When ordered Ba0.5Sr0.5CaZnN2 (space group Amm2) is calculated with r2SCAN, the E_f is -0.68 eV per atom.
We ran PBEsol+DMFT on NaMnCl3 (space group R-3) and found that its largest lasting magnetic moment of any d shell in the paramagnetic regime is 4.876 Bohr magnetons and its highest instantaneous on-site magnetic moment of the d electrons is 4.888 Bohr magnetons.
We ran r2SCAN+D3(BJ) on a two-dimensional (2D) nanosheet of Cu2SnCl6 (space group R3) (4 layers thick) and found that its calculated band gap Eg is 0.84 eV.
When a neutral N vacancy (V_N) in MnHgC4N4S4 (space group P1) (periodic cell with 28 atoms) is calculated with r2SCAN, the cell spin magnetic moment is 7 Bohr magnetons and the maximum atom-resolved spin moment is 4.119 Bohr magnetons.
When the (10-10) surface of NaGeSb (space group P63mc) (13.9 Å film) is calculated with r2SCAN, the work function is 3.83 eV.
When a Ti dopant on a Hf site (Ti_Hf) (site 1 of 2) in hafnium indium carbide (space group R3m) (1-in-14 replacement) is calculated with r2SCAN, the substitution energy is 0.15 eV.
When ScHfIr2 (space group Cmmm) is calculated with HSE06, the density of states N(E) averaged over approximately EF ± 0.4 eV is 0.313 states/eV per atom.
We ran AM05 on Ir4NbSn7 (space group Immm) (near configuration) (remark: doubtful: it includes the strain energy of another functional's geometry) and found that its energy change ΔE on forming the pair from isolated defects is 0.176 eV.